DFT-LDA predicts that Cd3Ga3Bi3SeS2 (Cm) has a density of states within about 0.4 eV of the Fermi level of 0.067 states/eV per atom.